optB86b-vdW on r2SCAN geometries gives Cr impurity in HfB2 (hafnium diboride) [P6/mmm, no. 191] (rich limits from the elemental reference phases or the onset of spontaneous vacancy formation, neglecting secondary compound phases) (remark: the same calculation in r2SCAN missed its lab check; may not be converged with the cell's size; this route is in doubt) an activation energy for Hf-vacancy-mediated diffusion at equilibrium under Hf-rich conditions, referenced to the most stable site of 10.00 eV and an activation energy for Hf-vacancy-mediated diffusion at equilibrium under B-rich conditions, referenced to the most stable site of 6.87 eV.